Simulation summary

Li₂SiS₂Se (space group No. 44)
functional: HSE06
remark: doubtful: it includes the strain energy of another functional's geometry
formation enthalpy: -1.09 eV atom⁻¹

Y₃Co₇Au₂ (space group No. 166)
functional: r²SCAN
net magnetization: 0.79 μB per atom

TaCu (space group No. 67), at the lattice parameters of TaAu
functional: r²SCAN
density of states within about 0.2 eV of the Fermi energy: 0.807 states/eV per atom
⟨v_F⟩: 4.278 10⁵ m/s
arithmetic mean of the Voigt and Reuss shear moduli: 16.55 GPa
Hill Young's modulus E_H: 44.42 GPa
ν_VRH: 0.342
isotropic aggregate V_P: 2.447 km s⁻¹

NbRu₂Zn (space group No. 225)
functional: vdW-DF2
calculated band gap: 0.00 eV

MnBiO (space group No. 166)
functional: PBEsol
remark: doubtful
DOS spin polarization near E_F: 48.00 %

Cu2ZnCdGa2S6 (space group P1), -1.2% biaxial strain in the (001) plane
functional: HSE06
calculated band gap: 1.67 eV

Gd₂C (digadolinium carbide) (space group No. 166)
functional: PBEsol+SOC
density of states within about 0.2 eV of the Fermi energy: 0.699 states/eV per atom
max. atomic spin moment m_s: 6.937 Bohr magnetons
highest atom-resolved orbital moment m_L in absolute value: 0.007 Bohr magnetons

YIr₃Si₂ (space group No. 191)
functional: LDA
volume: 15.8 Å^3/atom

Fe2Pd6Au (space group Fmmm), no spin
functional: LDA
density of states within about 0.4 eV of the Fermi energy: 1.804 states/eV per atom

Hf2TiSiC4 (space group P3m1), P3m1 order with 40% unlike pairs
functional: HSE06
configurational energy relative to the ordered P3m1 structure containing 20% unlike pairs: -44.36 meV per atom

Pd₇PbP₂ (space group No. 139), (001) biaxial strain, ε = -1.2%
functional: r²SCAN
volume: 15.8 Å^3/atom

ordered Ga₀.₂Al₀.₈As₀.₈Sb₀.₂ (space group No. 44), (001) biaxial strain, ε = -1.5%
functional: MACE-MPA-0 (machine-learned potential)
strain energy per atom: 2.992 meV per atom
average of the two in-plane principal stresses (tension taken as positive): -1.354 GPa

Ti₃Cu₄ (space group No. 139), (001) biaxial strain, ε = +2.4%
functional: LAK
net magnetization: 0.06 μB per atom

RuPt4NiAl4 (space group Amm2)
functional: HSE06
calculated band gap: 0.00 eV

MgSc₂ZrO₆ (space group No. 146)
functional: PBEsol
min. optical phonon freq. at Γ (imag. as negative): 192.8 cm-1
average electronic part of the relative permittivity: 4.515
long-wavelength index of refraction (isotropic average): 2.125
double refraction (n_e − n_o): -0.074

Y2ZrN3 (space group P-3m1)
functional: MACE-MPA-0 (machine-learned potential)
remark: without LO-TO splitting
highest Γ-point phonon frequency: 491 cm-1

PbHg₂Te₃ (space group No. 164)
functional: HSE06
calculated band gap: 0.00 eV

C₂₆H₁₆O₂ (space group No. 14), under 1 GPa
functional: LDA
calculated smallest direct gap: 1.815 eV

UNI, two-dimensional crystal
functional: r²SCAN
remark: doubtful
vacuum work function: 4.47 eV

Cu2ZnSiS4 (space group Pmn21), +1.5% uniaxial strain along [010]
functional: PBEsol
calculated band gap: 1.34 eV
lab value: unstrained Cu2ZnSiS4 (orthorhombic, wurtzite-derived, Pmn21): band gap 2.94 eV

ScBN₂ (space group No. 160)
functional: r²SCAN
remark: doubtful
hole effective mass (harmonic mean over directions): 0.724 m_e

Pb₃Sn₂SSe₄ (space group No. 160), (0001) biaxial strain, ε = -1.5%
functional: PBEsol
strain energy per atom: 3.019 meV per atom
average of the two in-plane principal stresses (tension taken as positive): -1.180 GPa

C₁₄N₂H₆SeS (space group No. 1), under 3 GPa
functional: rVV10
volume: 9.9 Å^3/atom

AuSb₄ (space group No. 88)
functional: PBEsol
remark: doubtful: it relaxed to a cell whose proportions differ from the given one's by over 8%
formation enthalpy: 0.12 eV atom⁻¹

KZnCoH₆ (space group No. 149)
functional: r²SCAN
remark: without LO-TO splitting
highest Γ-point phonon frequency: 1887 cm-1

YbNi2As2 (space group I4/mmm), +2% biaxial strain in the (100) plane, other dimensions held
functional: SevenNet-0 (machine-learned potential)
strain energy per atom: 9.268 meV per atom
average of the two in-plane principal stresses (tension taken as positive): 4.348 GPa

Ti₄RuRh (space group No. 123)
functional: SevenNet-0 (machine-learned potential)
remark: without LO-TO splitting
highest Γ-point phonon frequency: 245 cm-1

ordered Ga₀.₈Al₀.₂As₀.₂P₀.₈ (space group No. 44), +4.5% [100]/[010] shear strain
functional: AM05
calculated smallest direct gap: 1.353 eV

HfGeSe (space group No. 129)
functional: MGGAC
calculated band gap: 0.00 eV

Sr₂CoGe (space group No. 160), ε_[0001] = -1%, uniaxial
functional: SG4
remark: doubtful
⟨v_F⟩: 2.589 10⁵ m/s

CaC₂ (calcium acetylide) (space group No. 139), under 4 GPa
functional: PBEsol
ΔV/V: -5.813 %

ZnAl4As4Te (space group R3m)
functional: PBEsol
volume: 23.8 Å^3/atom